Calculated properties

The etch step (*Si)SnF3 + F2(g) → *SiF + SnF4(g) (F2 breaking the last Sn-Si back bond; once the site has reacted with 2 F2; Sn in place of the reacting Si atom) on Si(100)(2×1) with two F atoms per dimer (one on each Si) (computational cell spanning 1.18 nm² in the surface plane) was studied in HSE06-D3(BJ)//r²SCAN+rVV10 (remark: its k-points omit Γ, so the gap may be too wide; may include the relief of strain in an etched pit), where its calculated gap of the thin slab with its surface states (after the step, with any gaseous product gone) equals 2.03 eV, its highest occupied level of the slab (after the step, with any gaseous product gone, relative to vacuum) equals -7.21 eV and its lowest unoccupied level of the slab (after the step, with any gaseous product gone, relative to vacuum) equals -5.18 eV.
Within HSE06-D3(BJ)//r²SCAN+rVV10, the etch step (*O)SiF3 + FNO(g) → *ONO + SiF4(g) (FNO breaking the last Si-O back bond; once the site has reacted with 2 HF) on α-cristobalite SiO2(101) surface with a coverage of 4.9 F/nm² (computational cell spanning 1.63 nm² in the surface plane) is found to have a calculated gap of the thin slab with its surface states (before the step) of 8.10 eV, a highest occupied level of the slab (before the step, relative to vacuum) of -10.12 eV, a lowest unoccupied level of the slab (before the step, relative to vacuum) of -2.02 eV, a calculated gap of the thin slab with its surface states (after the step, with any gaseous product gone) of 4.91 eV, a highest occupied level of the slab (after the step, with any gaseous product gone, relative to vacuum) of -9.50 eV and a lowest unoccupied level of the slab (after the step, with any gaseous product gone, relative to vacuum) of -4.59 eV.
The etch step (*N)2SiF2 + HF(g) → (*N)SiF3 + *NH (HF breaking the Si-N back bond; once the site has reacted with 1 HF; the site also has a dative bond to *NH2) on β-Si3N4(0001) with a mixed termination of 6.0 OH nm⁻² and 6.0 NH nm⁻² (computational cell spanning 1.50 nm² in the surface plane) was studied in HSE06-D3(BJ)//r²SCAN+rVV10 (remark: one edge is a state of the slab's back; the surface is metastable, as it has a lower form), where its calculated gap of the thin slab with its surface states (before the step) equals 5.03 eV, its highest occupied level of the slab (before the step, relative to vacuum) equals -7.04 eV, its lowest unoccupied level of the slab (before the step, relative to vacuum) equals -2.01 eV and its calculated gap of the thin slab with its surface states (with the products adsorbed) equals 5.00 eV.